DFT results

crystal; space group; system; functional; result
Ta4MoC4(100) surface; I4/m; thickness t = 3.5 Å; r2SCAN meta-GGA; electronic DOS in a window of about ±0.2 eV centered on the Fermi energy 0.740 states/eV per atom
RbKMnF6(110) surface; F-43m; thickness t = 5.9 Å; r2SCAN meta-GGA; surface formation energy 0.2 J m⁻²